{"compound": "TaN (10-10) (P-62m) on an InGa3N4 (010) (Cm) [wurtzite (11-20)] substrate", "method": "r2SCAN+rVV10", "smallest cross-interface atomic separation [Å]": 2.05, "interfacial dipole [eV]": 0.77}
{"compound": "crystalline Ru3Sc/a-Al2O3 interface, with 2 interfacial O atoms per nm²", "method": "r2SCAN", "remark": "a learned potential made the glass; this method failed its lab check", "effective gate work function φm,eff [eV]": 4.217}
{"compound": "P63/mmc Cd(0001) on Fm-3m CaF2(111)", "method": "r2SCAN+rVV10 with HSE06 band edges", "remark": "this method failed a lab check: a barrier's change between two metals on one substrate", "n-type Schottky barrier [eV]": 3.27, "p-type Schottky barrier [eV]": 6.23}
{"compound": "TiC/β-Ga2O3 (010)", "method": "r2SCAN with HSE06 band edges", "remark": "this method failed its lab check", "n-type Schottky barrier [eV]": 0.77, "p-type Schottky barrier [eV]": 3.41}